compound & symmetry & system & functional & remark & result \\
\hline
Se + Cd system (two neutral atoms in free space) & - & lowest state found, referenced to the free atoms & scalar-relativistic r2SCAN & not checked against measurements & interaction energy (1.3 Å apart) 45.32 eV; interaction energy (1.4 Å apart) 28.90 eV; interaction energy (1.5 Å apart) 18.23 eV; interaction energy (1.6 Å apart) 11.19 eV; interaction energy (1.8 Å apart) 3.458 eV; interaction energy (2 Å apart) 0.237 eV \\
α-cristobalite SiO$_2$(101) with an F coverage of 4.9 nm⁻² & - & ligand transfer F* + BBr3 → Br* + BFBr2, which hands Br to a top Si atom (originally bonded to 3 O and 1 F), 1.63 nm^2 surface supercell & r2SCAN+rVV10 & - & zero-point correction to the activation barrier (from the adsorbed state) -0.02 eV; zero-point correction to the transition-state energy (relative to the separated reactants) -0.01 eV; zero-point correction to the adsorption energy before reaction 0.01 eV; zero-point correction to the reaction energy (from the separated reactants to the separated products) 0.00 eV \\
gaseous GeCl2(OEt) & - & name: dichloro(ethoxo)germanium & ωB97M-V without VV10//ωB97X-D3(BJ) & - & dipole moment 2.63 D \\
hexagonal lanthanum oxide & P-3m1 & substitutional Mn on the La site, μ$_{tot}$(q = +4) = 2 μB, μ$_{tot}$(q = +3) = 1 μB & r2SCAN & the spin is unsure; may be a broken-symmetry spin state; one charge would lose its carrier to a band; the host itself traps this carrier about as well; this method missed its lab check & transition level above valence band (+4/+3) -0.25 eV; transition level below conduction band (+4/+3) 4.48 eV \\
amorphous In-Ga-Zn oxide (In:Ga:Zn = 1:1:2) & - & O atom (bonded to 1 Ga and 2 Zn; 3.05 Å from the defect) at an O vacancy (charge 0; the missing O was bonded to 1 In, 1 Ga and 1 Zn; nearest metals Ga at 1.4 Å, In at 1.8 Å, Zn at 2.4 Å, Zn at 3.2 Å and Zn at 3.3 Å) & HSE06 on r2SCAN geometries & such values missed their lab check; a learned potential made the glass & quadrupole coupling C_Q of ¹⁷O 4.79 MHz \\
Ni (nickel) & Fm-3m & vacancy-trapped oxygen, ferromagnetic state & RPBE & not checked against measurements & log10 of the vacancies per host atom needed to trap half of the O (100 °C) -17.6; log10 of the vacancies per host atom needed to trap half of the O (400 °C) -10.3; log10 of the vacancies per host atom needed to trap half of the O (800 °C) -6.9 \\
a-Ga$_2$O$_3$ & - & H atom (of a hydroxyl; nearest O at 0.975 and 1.89 Å; its O has Ga at 1.95 Å (which has 5 O), Ga at 1.96 Å (5 O)) at interstitial H (charge +1; as a hydroxyl; nearest metals Ga at 2.3 Å, Ga at 2.4 Å, Ga at 2.5 Å, Ga at 2.7 Å and Ga at 3.1 Å) & r2SCAN & such values missed their lab check, which had only other elements; a learned potential made the glass & quadrupole coupling C_Q of ²H 0.255 MHz; field-gradient asymmetry η 0.09 \\
dissociation step *Ru(C$_2$H$_5$)(CO) → *Ru(CO) + *C$_2$H$_5$ on the (10-15) facet of Ru & - & - & harmonic transition-state theory on rev-vdW-DF2 & this method missed its lab check on barriers & log10 of the forward rate constant in s⁻¹ (200 °C) 8.9; log10 of the forward rate constant in s⁻¹ (300 °C) 9.5; log10 of the forward rate constant in s⁻¹ (400 °C) 10.0; log10 of the backward rate constant in s⁻¹ (300 °C, per site at unit coverages) 8.2 \\
alpha-quartz germanium dioxide & P3$_1$21 & substitutional P on the Ge site & r2SCAN & - & unpaired electrons (charge +1) 0.0; unpaired electrons (charge 0) 1 \\
monoclinic (P21/c) Hf0.5Zr0.5O2 with Ga on 6.25% of the cation sites and F on 3.12% of the anion sites & - & stress-free, one quasi-random Hf15Zr15Ga2O62F2 cell & HSE06 & not checked against measurements & shortest edge of the pseudocubic cell 5.135 Å; middle edge of the pseudocubic cell 5.157 Å; longest edge of the pseudocubic cell 5.328 Å \\
a-InGaZnO$_4$ model prepared by cooling at 270 K/ps & - & O atom (bonded to 1 In, 1 Ga and 2 Zn; 3.80 Å from the defect) at an O vacancy (charge 0; the missing O was bonded to 1 In, 1 Ga and 2 Zn; nearest metals Zn at 1.8 Å, Ga at 1.9 Å, In at 2.0 Å, Zn at 2.5 Å and Zn at 3.7 Å) & r2SCAN & such values missed their lab check; a learned potential made the glass & quadrupole coupling C_Q of ¹⁷O -2.32 MHz; field-gradient asymmetry η 0.73 \\
GaP (gallium phosphide) & - & interstitial Ti & HSE06 & a lower state may be missing; less sure for a partly filled d or f shell; this method missed its lab check & transition level above valence band (+2/+1) 0.70 eV; transition level below conduction band (+2/+1) 1.56 eV; transition level above valence band (+1/0) 2.08 eV; transition level below conduction band (+1/0) 0.18 eV \\
rutile cell of 8 TiO$_2$ formula units with 1 Ti replaced with Mg and 1 O atom removed & - & lowest-energy arrangement considered, 0% biaxial epitaxial strain, (001) film, space group Cm, No. 8 & r2SCAN+rVV10 & not checked against measurements & strain energy relative to the stress-free cell 0.0 meV per formula unit; mean in-plane stress (positive if tensile) 0.0 GPa \\
initially bare amorphous HfO2, after replacing 0.8 O per nm² by 2 Cl each & - & reaction O(surface) + 2 HCl(g) → 2 Cl(surface) + H2O(g), 1.20 nm² cell & HSE06//r2SCAN+rVV10 & not checked against measurements; one patch of a glass that a learned potential made & mean reaction energy (from zero up to this coverage) -2.55 eV \\
amorphous In-Ga-Zn oxide (In:Ga:Zn = 1:3:2) & - & O atom (bonded to 1 Ga and 2 Zn; to 1 In, 1 Ga and 2 Zn without the defect; 1.90 Å from the defect) at an O vacancy holding one H (charge -1; as H on metal; the missing O was bonded to 2 Ga and 1 Zn; nearest metals Zn at 1.2 Å, Ga at 1.8 Å, Ga at 2.2 Å, Zn at 3.1 Å and Zn at 3.6 Å) & LAK on r2SCAN geometries & such values missed their lab check; a learned potential made the glass; metals trap two of the electrons, and in HSE06 such forms are almost never as stable as charge +1; includes a lasting rearrangement of the glass & quadrupole coupling C_Q of ¹⁷O 4.25 MHz \\
hydrogen transfer from adsorbed SiH$_2$N(C(CH$_3$)(NCH$_3$))(CH$_3$) to the Ru/Si-terminated CsCl-type RuSi(110) surface leaving adsorbed SiHN(C(CH$_3$)(NCH$_3$))(CH$_3$) & - & - & r2SCAN+rVV10//rev-vdW-DF2 & the same calculation in rev-vdW-DF2 missed its lab check & activation barrier from the adsorbed reactant 0.53 eV \\
Si(111), with one H on each top Si atom & - & etch step (*Si)GeHF2 + HF(g) → *SiH + GeHF3(g) (HF breaking the last Ge-Si back bond), 1.15 nm² cell & HSE06-D3(BJ)//r2SCAN+rVV10 with a CCSD(T) cluster correction & r2SCAN+rVV10 missed its lab check on barriers & activation barrier (from the adsorbed state) 2.24 eV; transition-state energy (relative to the separated reactants) 1.94 eV; reverse barrier (from the adsorbed products) 2.18 eV \\
gaseous Ru(NMe2)⁺ & - & quintet, cation of: (dimethylamido)ruthenium & B2GP-PLYP-D3(BJ)//ωB97X-D3(BJ) & the triplet is spin-contaminated, so the true gap may differ much; a ground state's spin is unsure & electronic energy of the triplet relative to the quintet 0.08 eV \\
third intermediate in the aqueous cleavage of the Si-N bond of Si(NHSiH3)2(OH)-NHSiH3 (a cluster model of silicon nitride) by water (helped by ethylenediamine) & - & 3 further explicit waters, etchant at 1 mol/L, associative path; at this point: adduct & ωB97M-V/SMD//B3LYP-D4 & - & Si-N Wiberg bond order (bond to the leaving group) 0.33; intrinsic atomic orbital charge on the central Si 1.75 e; intrinsic atomic orbital charge on the leaving N -0.95 e \\
O-site Cl dopant in amorphous InGaZnO (In/Ga/Zn = 2/1/1) & - & site: O, original bonds: In 2.10/2.17/2.19/2.38 Å, Fermi level: CBM, reference states: ½Cl$_2$ and ½O$_2$ & r2SCAN & a learned potential made the glass; not checked against measurements; one site in one model & formation energy (charge +1) 1.48 eV \\
cation-deficient wurtzite Al$_{0.75}$Sc$_{0.25}$N with 6.25% of cation sites vacant to compensate Ti on 18.8% of cation sites & - & zero stress, one Al$_{24}$Sc$_{12}$Ti$_9$N$_{48}$ special quasirandom structure (SQS), single-domain & r2SCAN & the same calculation in r2SCAN+rVV10 missed its lab check & piezoelectric constant d33 58.6 pm/V; piezoelectric constant d31 -18.4 pm/V; piezoelectric constant d15 -1.0 pm/V; piezoelectric constant d33,f of a clamped film (along c) 24.57 pm/V \\
In-Ga-Zn oxide (amorphous, 5:1:3 metal atomic ratio) & - & O atom (bonded to 1 In, 2 Ga and 1 Zn; 2.77 Å from the defect) at an O vacancy holding one H (charge +1; as H on metal; the missing O was bonded to 1 Ga and 2 Zn; nearest metals Ga at 1.9 Å, Zn at 2.0 Å, Zn at 2.3 Å, In at 3.0 Å and Ga at 3.4 Å) & LAK on r2SCAN geometries & such values missed their lab check; a learned potential made the glass & quadrupole coupling C_Q of ¹⁷O 3.31 MHz \\
Ta(HCl)(NH$_2$) adsorbed on the N-terminated (10-11) surface of ε-TaN & - & - & rev-vdW-DF2 & some starts fell apart, so it may be short-lived & shortest bond from adsorbate Ta to surface N 2.00 Å; shortest bond from adsorbate Ta to surface Ta 2.82 Å; shortest bond from adsorbate N to surface Ta 2.41 Å; Ta-Cl bond length within the adsorbate 2.60 Å; Cl-H bond length within the adsorbate 1.33 Å; Ta-N bond length within the adsorbate 2.09 Å \\
dissociation of SeO(OH)$_2$ into Se(OH)$_2$ and O in the gas phase & - & - & PBE0-D3(BJ)//ωB97X-D3(BJ) & not checked against measurements & bond dissociation energy at 0 K 4.06 eV \\